First-principles data

Q: What does PBEsol give for indium monophosphide (-3% biaxial strain in the (001) plane)?
A: The strain energy is 14.29 meV/atom and the mean in-plane stress (negative in compression) is -2.957 GPa.

Task: estimate the PBE result for Sm2Co3Ga9 (Cmcm, No. 63).
Answer: a-axis lattice constant 12.82 Å, b-axis lattice constant 7.447 Å and unit-cell parameter c 9.529 Å

Q: What does LDA give for LiZnC12 (P6/mmm, No. 191) (remark: doubtful: it includes the strain energy of another functional's geometry)?
A: The formation energy is 0.1 eV per atom.

Task: estimate the PET-OMat-S (machine-learned potential) result for GaAl2As2Sb (P3m1) (on the lattice of GaAl2P2Sb).
Answer: C44 27.71 GPa, Poisson's ratio (Voigt–Reuss–Hill average) 0.320, longitudinal wave velocity of the polycrystalline aggregate 5.194 km/s, speed of sound (shear waves, polycrystal) 2.670 km/s and Debye temperature ΘD from the average sound velocity 309.7 K